Si6C3Sn2Ge (Fmm2) / sX-LDA (remark: doubtful: it includes the strain energy of another functional's geometry) / ΔH_mix relative to Si2CSn (Fmm2) and Si2CGe (Fmm2) 1.346 meV atom⁻¹